Calculated properties

With PBEsol, we obtain for the (10-10) surface of MgHf2Pt4Zn (space group R-3m) (6.5 Å film) an E_vac − EF of 4.0 eV. Calculations on Ge incorporated on the In sublattice in indium phosphate (InPO4) (space group I4_1/amd, no. 141) (on 1 of 6 sublattice sites) with PET-OMat-S+D3(BJ) (machine-learned potential) yield a ΔE_sub of 2.4 eV. Calculations on neutral H at an interstitial site in In2Ga4P3As3 (space group P-4m2, no. 115) (24-atom supercell) with mBEEF yield a net spin magnetisation per cell of 1 μB and a maximum site-projected spin moment of 0.228 μB. Calculations on a neutral N-on-Si antisite defect in Ti5Si3N (space group P6_3/mcm, no. 193) (vs. pure elements, 36 atoms/cell) with r²SCAN+D3(BJ)-ATM yield an energy of formation of 1.1 eV.